compound, symmetry, system, theory, remark, result
low-density SiO₂ glass, -, "reaction Si-O + HCl → Si-Cl + H-O of one molecule with one Si-O bond, site selected as typical, Si–O distance 1.63 Å, first shell of 4 O for the attacked Si and 2 Si for the leaving O, Si–O–Si = 127°", r2SCAN on r2SCAN+rVV10 geometries, the same calculation in r2SCAN+rVV10 missed its lab check on reaction energies; the glass is a bond-switching model, "reaction energy (from the free gas and the empty glass, negative if favourable) 1.34 eV"
cassiterite (tin dioxide), -, "Si-on-Sn substitution, charge-neutral", r2SCAN + T-matrix, not checked against measurements, "lowest resonant phonon-scattering frequency (sharp or broad, from the scattering phase shifts) 4.5 THz"
"α-In₂Se₃-type monolayer In₂Se₂Te (Se-In-Se-In-Te, bottom to top)", -, "relative to polar (tetrahedral site at bottom), AbCaB stacking with both metal sites octahedral and the middle anion centred, polar lattice", DFT-PBEsol, "not checked against measurements; rough, as the gap is nearly or fully closed; the gap closes away from the polar form, so it's sensitive to the k-mesh", energy relative to the polar form 153.15 meV per 5-atom cell
aqueous H₂O₂–HF oxidation of the Si–H bond of SiH₂(GeH₃)–H as a molecular model of SiGe, -, "3 additional explicit water molecules, 1 M preassociated etchant, stepwise oxidation", ωB97M-V/SMD//B3LYP-D4, this method missed its lab check, "electronic energy of the reactant complex relative to the separated reactants -16.8 kJ/mol; electronic energy of the first transition state relative to the separated reactants (Si-O forms and 4 H transfers) 69.3 kJ/mol; electronic energy of the intermediate relative to the separated reactants (adduct) 65.6 kJ/mol; electronic energy of the second transition state relative to the separated reactants (H-O forms, Si-H breaks and O-O breaks) 97.7 kJ/mol; electronic energy of the product complex relative to the separated reactants -448.0 kJ/mol"
clean NiO(100), -, "etch step NF3(g) → F (on 1 Ni) + NF2 (on 1 Ni) (NF3 breaking its N-F bond), in-plane supercell area: 1.38 nm2", r2SCAN+rVV10, no Hubbard U, Bader charge of the reacting Ni atom at the transition state 1.30 e; Bader charge of the reacting O atom at the transition state -1.23 e; Bader charge of the reacting N atom at the transition state 0.70 e; Bader charge of the reacting F atom at the transition state -0.41 e
clean NiAl(110), -, "C atom (bonded to 3 H and C; 4.0 Å above the adsorbate-free surface's top heavy atom) of intact adsorbed iPrOH, surface coverage 1.08 nm⁻²", r2SCAN ΔSCF on r2SCAN+rVV10 geometries, "not checked against measurements; the hole is probably overscreened in this small cell; a charge-transfer final state, so the main line may lie higher", "core-level C 1s binding-energy shift (relative to C bonded to 3 H and C in gaseous iPrOH, a mean over 2 such atoms, after adding the adsorbate-free surface's work function) 0.20 eV; final-state (screening) part of the C 1s shift (relative to C bonded to 3 H and C in gaseous iPrOH, a mean over 2 such atoms, after adding the adsorbate-free surface's work function) -1.47 eV"
clean AlN(10-10), -, "C atom (in C2H5; bonded to 3 H and C) of the adsorbed product of the step ZnEt2 → ZnEt* + Et*, surface coverage 1.08 nm⁻²", r2SCAN on r2SCAN+rVV10 geometries, the product may have lower forms, "Bader charge of C (ground state) -0.08 e; Bader charge of C (with the core hole, counting its charge) -1.11 e; adsorbate's gain of Bader electrons with the core hole (which overstates the charge transfer) 0.17"
amorphous HfO2 between Ti3AlC(001) electrodes, -, Hf atom (bonded to 6 O at 2.00 to 2.30 Å; bonded to the added O; 2.7 Å into the amorphous HfO2 from the electrode's outer plane) at interstitial O (1.8 Å into the amorphous HfO2 from the electrode's outer plane) in a stack, r2SCAN ΔSCF, "atoms' shifts narrowly missed their lab check; one small model of the interface; the stack's own moments are left out; without the defect, a final state screened by an electron from the metal, up to 1 eV under the poorly screened one; a final state screened by an electron from the metal, up to 1 eV under the poorly screened one; the frozen core made Hf's shifts 21% too large in test molecules", core-level Hf 4f binding-energy shift (relative to the same atom without the defect) 0.48 eV
4H-silicon carbide, -, "Al-on-C substitution, 4H polytype, C(h) site, +4 charge state, 1 unpaired electron, off-site Al akin to an interstitial adjacent to a vacancy, 1×10^20 cm⁻³ defects, no phonon–carrier scattering", HSE06 (partly with r2SCAN force constants) + T-matrix and Boltzmann transport, "the same calculation in r2SCAN missed its lab check on dopants that give free carriers; the defect's scattering is probably a little low; leaves out scattering by the defect's spin or reorientation; rough, as its electronic state depends on the k-points", mean phonon-defect scattering rate (2 THz) 2.7 ns⁻¹; mean phonon-defect scattering rate (3 THz) 24 ns⁻¹; mean phonon-defect scattering rate (4 THz) 180 ns⁻¹; mean phonon-defect scattering rate (6 THz) 260 ns⁻¹; mean phonon-defect scattering rate (8 THz) 210 ns⁻¹; mean phonon-defect scattering rate (12 THz) 210 ns⁻¹
amorphous In₂O₃ with an amorphous HfO₂ overlayer, -, O atom (bonded to 3 In at 2.04 to 2.30 Å; 3.7 Å from the defect's centre; 4.1 Å into the amorphous In2O3 from the interface) at an O vacancy with 2 N in place of 2 O beside it (charge +3; spin moment 1 μB; 1.0 Å into the amorphous In2O3 from the interface) in a stack, PBEsol ΔSCF on HSE06 geometries, atoms' shifts narrowly missed their lab check; one small model of the interface; the mean of any spin-split line; includes a wider rearrangement of the stack; an unsure alignment; atoms move off their sites; the defect has rebonded away from its first site, core-level O 1s binding-energy shift (relative to the mean line inside the amorphous In2O3 without the defect) 0.19 eV
"bare Si0.5Ge0.5(100), with buckled dimers (p(2×2))", -, "O atom (bonded to H and O) of intact adsorbed H2O2, coverage 0.82 per nm²", r2SCAN ΔSCF on r2SCAN+rVV10 geometries, "not checked against measurements; one random arrangement of the alloy; at best metastable, as a reacted form is lower; less sure, as electrons probably drifted into a level that the hole pulls down", core-level O 1s binding-energy shift (relative to O bonded to H and O in gaseous H2O2) -3.58 eV; final-state (screening) part of the O 1s shift (relative to O bonded to H and O in gaseous H2O2) -5.05 eV
"elementary step AlH(CH₃)₂I* → AlH(CH₃)₂* + I* on the Al/Cu-terminated η2-CuAl(001) surface, with cell axes ordered b < c < a", -, -, harmonic transition-state theory on rev-vdW-DF2, this method missed its lab check on barriers, "log10 of the forward rate constant in s⁻¹ (200 °C) 8.2; log10 of the forward rate constant in s⁻¹ (300 °C) 8.9; log10 of the forward rate constant in s⁻¹ (400 °C) 9.4; log10 of the backward rate constant in s⁻¹ (300 °C, per site at unit coverages) 7.7"
hexagonal La2O3, P-3m1, "Co on La's site, charge -2, spin 1, about C1 symmetry, nucleus: La with 7 O at 2.36 to 2.74 Å and 1 Co at 3.08 Å, 3.08 Å from the atom with the most spin", DFT-HSE06, hardly checked against measurements for such a metal; the isotropic part lacks core polarization, principal ¹³⁹La hyperfine value (smallest in size) -3.40 MHz; principal ¹³⁹La hyperfine value (middle in size) -3.83 MHz; principal ¹³⁹La hyperfine value (largest in size) -5.28 MHz
Si2N2O, Cmc21, "Al on Si's site next to C on N's site, charge 0", DFT-r2SCAN, -, Bader charge of Si (one atom 3.0 Å from the defect's centre) 3.13 e; Bader charge of O (one atom 3.1 Å from the defect's centre) -1.61 e; Bader charge of N (one atom 3.1 Å from the defect's centre) -2.29 e; Bader charge of O (one atom 3.3 Å from the defect's centre) -1.61 e; Bader charge of Si (mean over 2 atoms 3.5 Å from the defect's centre) 3.13 e; Bader charge of Si (one atom 3.6 Å from the defect's centre) 3.12 e
silicon-I, -, "defect pair of the vanadium interstitial and a substitutional Au dopant, charge -1, spin 3/2, about C3v symmetry, nucleus: Si with 4 Si at 2.34 to 2.36 Å, 5.97 Å from the atom with the most spin, mean of 3 alike", PBEsol on HSE06 geometries, sensitive to the k-mesh, net spin on the atom (in its Voronoi cell) 0.016 electrons
gaseous MoF5Cl, -, name: chloropentafluoromolybdenum, binary-encounter-Bethe (BEB) theory on G0W0 levels//ωB97X-D3(BJ), not checked against measurements, total electron-impact ionization cross section at 15 eV 0.305 Å²; total electron-impact ionization cross section at 20 eV 2.24 Å²; total electron-impact ionization cross section at 30 eV 6.25 Å²; total electron-impact ionization cross section at 50 eV 10.4 Å²; total electron-impact ionization cross section at 70 eV 12.0 Å²; total electron-impact ionization cross section at 100 eV 12.7 Å²